First-principles data

[GFN1-xTB (tight binding)] FeTi2S2Se2 [C2/m] (remark: doubtful: it relaxed to a cell whose proportions differ from the given one's by over 8%): volume = 16 Å3/atom